First-principles data

GFN1-xTB (tight binding) gives rhombohedral Mo6AgSe8 [R-3] an average volume per atom of 21.8 Å3/atom.

TM predicts that trigonal Sc3TeS2 [P-3m1] (-1.5% biaxial strain in the (0001) plane) has a density of states within about 0.4 eV of the Fermi energy of 0.562 states/eV per atom.

optB86b-vdW gives rhombohedral Mg4Pd3Zn [R-3m] a density of states within about 0.2 eV of the Fermi energy of 0.348 states/eV per atom.

r2SCAN gives orthorhombic HfZr2PtAu2Al3 [Amm2] (-4.5% biaxial strain in the (001) plane) an a-axis length of 3.916 angstrom, a unit-cell parameter b of 11.14 angstrom, a cell parameter along the c axis of 7.122 angstrom, a mass per unit volume of 11.02 g/cm3, an avg. NN distance r_NN of 2.620 angstrom and a distance from zirconium to the closest atom in its first coordination shell of 2.760 angstrom.

LDA predicts that orthorhombic TaCu2 [Immm] (remark: doubtful) has a density of states within about 0.2 eV of the Fermi energy of 0.379 states/eV per atom.

PBEsol gives cubic NaBaHgBi [F-43m] (+1.5% biaxial strain in the (111) plane, other dimensions held) an E(ε) − E(0) of 2.317 meV per atom and a ⟨σ_∥⟩ (tension positive) of 0.865 GPa.

PBEsol gives monoclinic ordered SrNi2Mg1.5Zn1.5 [P2/m] a calculated E_gap of 0.00 eV.

r²SCAN+D3(BJ) gives 2H-niobium(IV) selenide [P63/mmc] (+1.5% uniaxial strain along [1-100]) an a-axis length of 3.494 angstrom, a cell parameter along the c axis of 12.87 angstrom, a mass per unit volume of 6.183 g/cm3, an avg. NN distance r_NN of 2.598 angstrom, a distance from selenium to the closest atom in its first coordination shell of 2.598 angstrom and a longest Se bond length in the first coordination shell of 2.610 angstrom. In experiments on unstrained NbSe2 (2H, P63/mmc), a = 3.449, c = 12.54 Å (single crystal). In experiments on unstrained NbSe2 (P63/mmc), the density is 6.3 g/cm³.

r2SCAN predicts that ReWCr10 [P-1] (+3% biaxial strain in the (001) plane) has an a-axis length of 4.929 angstrom, a unit-cell parameter b of 5.960 angstrom, a cell parameter along the c axis of 6.211 angstrom, a mass per unit volume of 9.836 g/cm3, an avg. NN distance r_NN of 2.475 angstrom and a distance from rhenium to the closest atom in its first coordination shell of 2.534 angstrom.

PBEsol predicts that trigonal KAg3CdC6N6 [P312] (+1% biaxial strain in the (0001) plane) has a directional harmonic mean hole mass ⟨1/m_h*⟩⁻¹ of 0.846 m0, an E(ε) − E(0) of -0.002 meV per atom and a ⟨σ_∥⟩ (tension positive) of 0.109 GPa.

r2SCAN predicts that Cs2ThI6 [Fm-3m] has a Poisson's ratio (Hill) of 0.278, an isotropic aggregate V_P of 1.843 km/s, an aggregate shear-wave velocity V_S of 1.021 km/s and a Debye temperature Θ_D from the average sound velocity of 91.86 K.

MVS predicts that trigonal BaPbAu2As2 [P-3m1] (-0.8% biaxial strain in the (11-20) plane) has a density of states within about 0.2 eV of the Fermi energy of 0.119 states/eV per atom.

AM05 predicts that orthorhombic TaTi2C [Cmmm] has an average volume per atom of 14.0 Å3/atom.

LDA gives NaCl-type yttrium monoselenide (+0.8% uniaxial strain along [001]) a density of states within about 0.2 eV of the Fermi energy of 0.482 states/eV per atom, a mean Fermi velocity ⟨v_F⟩ of 8.601 10⁵ m/s, an E(ε) − E(0) of 0.969 meV per atom and a longitudinal stress in uniaxial tension (+) or compression (−) of 1.721 GPa.

WC predicts that orthorhombic NbRuIrCu [Pmmm] (+1.2% biaxial strain in the (001) plane) has a density of states within about 0.2 eV of the Fermi energy of 0.916 states/eV per atom and a mean Fermi velocity ⟨v_F⟩ of 2.899 10⁵ m/s.

EAM (force field) gives MgCo2 [Fd-3m] an isotropic aggregate V_P of 6.056 km/s, an aggregate shear-wave velocity V_S of 3.057 km/s and a Debye temperature Θ_D from the average sound velocity of 417.2 K.